Calculated properties

We ran r²SCAN on hexagonal InN2SnTi4 (space group P-6m2) and found that its computed E_gap with SO coupling is 0.00 eV.